Calculated properties

[evGW0@PBEsol] CsF3Sr in R-3c: theoretical bandgap = 10.24 eV
[rSCAN] AgSeF6 in Fm-3m, on the lattice of AgTeF6: theoretical bandgap = 0.00 eV